First-principles data

When holes in HoVO4 (I41/amd) is calculated with r²SCAN with spin–orbit coupling, the peak relaxation-time-normalized power factor at 300 K is 15 ×10¹⁰ W/(m K² s), the peak relaxation-time-normalized power factor at 600 K is 39 ×10¹⁰ W/(m K² s) and the peak relaxation-time-normalized power factor at 900 K is 53 ×10¹⁰ W/(m K² s). We ran r2SCAN on As4Ga2MgSi (I-42m) (remark: signs depend on the cell's orientation) and found that its electro-optical coefficient r63 is 2.94 pm/V and its electro-optical coefficient r41 is 2.74 pm/V. We ran r2SCAN on ScVO4 (Cmcm) (at 300 K) and found that its 50% thermal conductivity accumulation frequency at 100 nm grain size is 107 cm^-1 and its 90% thermal conductivity accumulation frequency at 100 nm grain size is 304 cm^-1. We ran r2SCAN on Al2AsP (P-4m2) and found that its wavenumber of the highest-lying longitudinal polar phonon is 462 cm^-1.